DFT results

Q: What does HSE06-D3(BJ)//r²SCAN+rVV10 give for the etch step (*Si)2(*SiF)Si• + CHF3(g) → (*Si)2(*SiF)SiF + CHF2(g) (the dangling bond taking F from CHF3) on dimer-reconstructed Si(100)-(2×1) surface with each dimer atom capped by one F (surface unit cell of 1.18 nm²) (remark: not checked against measurements)?
A: The adsorption energy before reaction (negative if bound) is -0.23 eV, the ΔEr from isolated reactants to desorbed products is -0.12 eV, the energy of the adsorbed products relative to the separated reactants, before desorption is -0.35 eV and the reaction energy of the product desorption step is 0.23 eV.

Q: What does HSE06-D3(BJ)//r²SCAN+rVV10 give for the etch step (*Ge)2(*SiH)GeH + H2O(g) → (*Ge)(*SiH)GeH(OH) + *GeH (H2O breaking the Ge-Ge back bond) on Si0.5Ge0.5(100)-(2×1), with one H on each dimer atom (1.22 nm² cell) (remark: not checked against measurements; one random arrangement of the alloy)?
A: The adsorption energy before reaction (negative if bound) is -0.23 eV and the ΔE from the separated reactants to the product is 0.83 eV.

Q: What does RPBE//r²SCAN+rVV10 give for the reaction O-H* + SiH2(NHtBu)2 → O-SiH(NHtBu)2* + H2 (first ligand exchange) on hydroxylated α-cristobalite SiO2(101) (single silanols, 4.9 OH/nm²) (1.63 nm² surface cell) (remark: not checked against measurements)?
A: The reactant adsorption energy (negative if bound) is 0.12 eV, the ΔE from infinitely separated reactants to infinitely separated products is -0.86 eV, the energy of reaction with all products still adsorbed, relative to the isolated reactants is -0.83 eV and the energy cost of releasing the product molecule from the surface into the gas phase is -0.03 eV.